Relaxed structures from a DFT study of an adatom of Zn on free-standing monolayer 2H-WS2

They can include metastable forms and reference structures, such as a clean host or a free molecule. Learned potentials proposed many of the starting structures, and made any amorphous part.

A slab (S162W81Zn), relaxed in r2SCAN+rVV10:
244
Lattice="28.5298 0 0 -14.2649 24.7075 0 0 0 19" pbc="T T F"
S 0 1.827 6.505
S 3.17 1.83 6.501
S 6.34 1.83 6.5
S 9.51 1.83 6.499
S 12.68 1.83 6.499
S 15.85 1.83 6.499
S 19.02 1.83 6.499
S 22.19 1.83 6.5
S 25.36 1.83 6.502
S -1.585 4.574 6.501
S 1.585 4.574 6.501
S 4.755 4.575 6.499
S 7.925 4.575 6.499
S 11.095 4.575 6.499
S 14.265 4.575 6.499
S 17.435 4.575 6.499
S 20.605 4.575 6.499
S 23.775 4.575 6.5
S -3.17 7.32 6.499
S 0 7.32 6.499
S 3.17 7.32 6.499
S 6.34 7.321 6.499
S 9.51 7.321 6.499
S 12.68 7.321 6.499
S 15.85 7.321 6.499
S 19.02 7.321 6.499
S 22.19 7.321 6.499
S -4.755 10.066 6.499
S -1.585 10.066 6.499
S 1.585 10.066 6.499
S 4.755 10.066 6.499
S 7.925 10.066 6.499
S 11.095 10.066 6.499
S 14.265 10.066 6.499
S 17.435 10.066 6.499
S 20.605 10.066 6.499
S -6.34 12.811 6.499
S -3.17 12.811 6.499
S 0 12.811 6.499
S 3.17 12.811 6.499
S 6.34 12.811 6.499
S 9.51 12.811 6.499
S 12.68 12.811 6.499
S 15.85 12.811 6.499
S 19.02 12.811 6.499
S -7.925 15.557 6.499
S -4.755 15.557 6.499
S -1.585 15.557 6.499
S 1.585 15.557 6.499
S 4.755 15.557 6.499
S 7.925 15.557 6.499
S 11.095 15.557 6.499
S 14.265 15.557 6.499
S 17.435 15.557 6.499
S -9.51 18.302 6.499
S -6.34 18.302 6.499
S -3.17 18.302 6.499
S 0 18.302 6.499
S 3.17 18.302 6.499
S 6.34 18.302 6.499
S 9.51 18.302 6.499
S 12.68 18.302 6.499
S 15.85 18.302 6.5
S -11.096 21.048 6.501
S -7.926 21.048 6.5
S -4.755 21.047 6.499
S -1.585 21.047 6.499
S 1.585 21.047 6.499
S 4.755 21.047 6.499
S 7.926 21.048 6.499
S 11.096 21.048 6.501
S 14.265 21.048 6.502
S -12.683 23.794 6.505
S -9.511 23.793 6.501
S -6.34 23.793 6.499
S -3.17 23.792 6.499
S 0 23.792 6.499
S 3.17 23.792 6.499
S 6.341 23.793 6.499
S 9.512 23.793 6.501
S 12.683 23.794 6.505
W 0 0 8.072
W 3.17 0.001 8.065
W 6.34 0 8.063
W 9.51 0 8.062
W 12.68 0 8.062
W 15.85 0 8.062
W 19.02 0 8.062
W 22.19 0 8.063
W 25.36 0.001 8.064
W -1.586 2.745 8.065
W 1.586 2.745 8.064
W 4.756 2.746 8.063
W 7.925 2.745 8.062
W 11.095 2.745 8.062
W 14.265 2.745 8.062
W 17.435 2.745 8.062
W 20.605 2.745 8.062
W 23.774 2.746 8.063
W -3.17 5.491 8.063
W 0 5.49 8.063
W 3.17 5.491 8.062
W 6.34 5.491 8.061
W 9.51 5.49 8.062
W 12.68 5.491 8.062
W 15.85 5.491 8.062
W 19.02 5.491 8.062
W 22.19 5.491 8.062
W -4.755 8.236 8.062
W -1.585 8.236 8.062
W 1.585 8.236 8.062
W 4.755 8.236 8.061
W 7.925 8.236 8.062
W 11.095 8.236 8.062
W 14.265 8.236 8.062
W 17.435 8.236 8.062
W 20.605 8.236 8.062
W -6.34 10.981 8.062
W -3.17 10.981 8.062
W 0 10.981 8.062
W 3.17 10.981 8.062
W 6.34 10.981 8.062
W 9.51 10.981 8.062
W 12.68 10.981 8.062
W 15.85 10.981 8.062
W 19.02 10.981 8.062
W -7.925 13.726 8.062
W -4.755 13.726 8.062
W -1.585 13.726 8.062
W 1.585 13.726 8.062
W 4.755 13.726 8.062
W 7.925 13.726 8.062
W 11.095 13.726 8.062
W 14.265 13.726 8.062
W 17.435 13.726 8.062
W -9.51 16.472 8.062
W -6.34 16.472 8.062
W -3.17 16.472 8.062
W 0 16.472 8.062
W 3.17 16.472 8.062
W 6.34 16.472 8.062
W 9.51 16.472 8.062
W 12.68 16.472 8.061
W 15.85 16.472 8.062
W -11.095 19.217 8.063
W -7.925 19.217 8.062
W -4.755 19.217 8.062
W -1.585 19.217 8.062
W 1.585 19.217 8.062
W 4.755 19.217 8.062
W 7.925 19.217 8.062
W 11.095 19.217 8.062
W 14.265 19.216 8.063
W -12.681 21.961 8.065
W -9.51 21.962 8.063
W -6.34 21.962 8.062
W -3.17 21.962 8.062
W 0 21.962 8.062
W 3.17 21.962 8.062
W 6.34 21.962 8.062
W 9.511 21.963 8.063
W 12.681 21.962 8.064
S 0.001 1.835 9.629
S 3.172 1.832 9.628
S 6.341 1.831 9.625
S 9.51 1.83 9.624
S 12.68 1.83 9.624
S 15.85 1.83 9.624
S 19.02 1.83 9.624
S 22.189 1.831 9.625
S 25.358 1.832 9.628
S -1.585 4.577 9.626
S 1.586 4.577 9.626
S 4.756 4.576 9.625
S 7.925 4.575 9.624
S 11.095 4.575 9.624
S 14.265 4.575 9.624
S 17.435 4.575 9.624
S 20.605 4.576 9.624
S 23.774 4.576 9.625
S -3.17 7.321 9.624
S 0 7.321 9.624
S 3.17 7.321 9.624
S 6.34 7.321 9.624
S 9.51 7.321 9.624
S 12.68 7.321 9.624
S 15.85 7.321 9.624
S 19.02 7.321 9.624
S 22.19 7.321 9.624
S -4.755 10.066 9.624
S -1.585 10.066 9.624
S 1.585 10.066 9.624
S 4.755 10.066 9.624
S 7.925 10.066 9.624
S 11.095 10.066 9.624
S 14.265 10.066 9.624
S 17.435 10.066 9.624
S 20.605 10.066 9.624
S -6.34 12.811 9.624
S -3.17 12.811 9.624
S 0 12.811 9.624
S 3.17 12.811 9.624
S 6.34 12.811 9.624
S 9.51 12.811 9.624
S 12.68 12.811 9.624
S 15.85 12.811 9.624
S 19.02 12.811 9.624
S -7.925 15.557 9.624
S -4.755 15.557 9.624
S -1.585 15.557 9.624
S 1.585 15.557 9.624
S 4.755 15.557 9.624
S 7.925 15.557 9.624
S 11.095 15.557 9.624
S 14.265 15.556 9.624
S 17.435 15.557 9.624
S -9.51 18.302 9.625
S -6.34 18.302 9.624
S -3.17 18.302 9.624
S 0 18.302 9.624
S 3.17 18.302 9.624
S 6.34 18.302 9.624
S 9.51 18.302 9.624
S 12.68 18.301 9.625
S 15.85 18.301 9.625
S -11.094 21.046 9.626
S -7.925 21.047 9.625
S -4.755 21.047 9.624
S -1.585 21.047 9.624
S 1.585 21.047 9.624
S 4.755 21.047 9.624
S 7.925 21.047 9.624
S 11.094 21.046 9.626
S 14.265 21.045 9.628
S -12.676 23.79 9.63
S -9.509 23.792 9.626
S -6.34 23.792 9.625
S -3.17 23.792 9.624
S 0 23.792 9.624
S 3.17 23.792 9.624
S 6.34 23.792 9.625
S 9.509 23.792 9.626
S 12.676 23.79 9.63
Zn 0.002 0.005 12.501
